Computed values

When an O atom (in CH2O; bonded to C, and to 3 Co of the surface) of the adsorbed product of the step OMe* → H2C=O* + H* (earlier: OMe is adsorbed alone) on Co(0001) (clean surface) (adsorbed at an areal density of 1.19/nm²) is calculated with r2SCAN ΔSCF on r2SCAN+rVV10 geometries (remark: the product may have lower forms), the EB(O 1s) (EF = 0, calibrated to one experimental line) is 531.24 eV.